When Cd3Zn2Te5 (#119) is calculated with GGA-PBEsol, the conduction-band effective mass is 0.07 mₑ.
We ran r2SCAN+D3(BJ) on C8H7SbO2 (#4) and found that its cell length a is 4.469 angstrom, its unit-cell edge length b is 7.775 angstrom, its c is 12.18 angstrom, its theoretical density is 2.016 g/cm3, its average distance from each atom to its closest neighbor is 1.209 angstrom and its lattice parameter β (conventional cell) is 91.09 deg.